Simulation summary

| compound | system | functional | remark | free-surface segregation energy from a substitutional site in bulk Ir (negative if bound) (solute on the Si3N4 fracture surface) [eV] |
|---|---|---|---|---|
| Ni at the coincidence interface of Ir(111) with β-Si3N4(0001) | one solute atom per 1.60 nm², matched at 25:3 surface cells, rotated by 30°, Si3N4 strained by 3.2% and 3.2% | r²SCAN | not checked against measurements; an idealized interface, with no sites tried inside the Si3N4; the fracture surfaces are metastable; includes a transfer of charge that parted faces wouldn't have | 0.33 |